Simulation summary

## Nb3Ni2AgAl15 (Cm)
r²SCAN results
average volume per atom: 15.8 Å³/atom